Computed values

r2SCAN run on cubic PtAsP (P2_13) finished: volume = 16.8 Å³ per atom
r2SCAN+rVV10 run on cubic Lu2GeTe4 (Fd-3m) finished: lowest optical vibration at Γ = 38 cm⁻¹, top vibration frequency = 173 cm⁻¹
r2SCAN+D4 run on tetragonal Li2HgO2 (I4/mmm) finished: calculated band gap = 3.07 eV
r2SCAN run on hexagonal Re2B3 (P6_3/mmc) finished: density = 13.90 g/cm³, energy above competing phases = 14 meV/atom, cohesive energy = 7.14 eV/atom, states at Fermi level = 0.31 per eV per atom
r2SCAN run on tetragonal NaIrPbH6 (P4/nmm) finished: electronic permittivity by r2SCAN = 5.04
PBEsol run on rhombohedral NaSc3Bi2Te2 (R-3m) finished: resistivity at 300 K = 44.0 μΩ cm
derived from HSE06 and from r2SCAN's bands with HSE06's correction to the gap (with spin-orbit coupling) run on trigonal CaSiAsBr3 (P3m1), temperature: 300, carriers: holes, doping: 19 finished: calculated band gap with spin-orbit coupling = 2.36 eV
HSE06 run on Ba2Ca(BO3)2 (R-3m) finished: calculated least direct gap = 6.01 eV
r2SCAN run on cubic Ca3AsCl3 (Pm-3m) finished: volume = 27.1 Å³ per atom
r2SCAN run on cubic SrAuAl (P2_13) finished: volume = 26.5 Å³ per atom
r2SCAN run on orthorhombic Sm4O4S3 (Amm2) (remark: without LO-TO splitting) finished: top optical phonon = 546 cm⁻¹
r2SCAN run on tetragonal Pt5ZnP (P4/mmm) finished: resistivity at 300 K = 19.0 μΩ cm